Compound & System & Theory & Remark & Harmonic wavenumber [cm-1] & Harmonic wavenumber with D in place of H [cm-1] \\
\hline
α-cristobalite SiO2(101) with 4.9 single silanols per nm² & band of the bend of OH bonded to Hf and Si (one mode per cell) at the reacting site before the step O-HfBr3* + NH3 → O-HfBr2(NH2)* + HBr (earlier: HfBr4 binds at O-H and loses Br as HBr), 1.6 nm² cell & r2SCAN+rVV10 & such values missed their lab check in r2SCAN+rVV10 & 1145 & 873 \\